Computed values

[DFT (LDA)] In4Ga4Se3STe4, two-dimensional (2D) nanosheet (remark: doubtful: it includes the strain energy of another functional's geometry): energy of mixing from InGaSeTe and InGaSTe as such sheets = -0.581 meV/atom
[PBEsol+D3(BJ)] In3Ga3Se2STe3, two-dimensional (2D) nanosheet (remark: doubtful: it includes the strain energy of another functional's geometry): energy of mixing from InGaSeTe and InGaSTe as such sheets = -3.449 meV/atom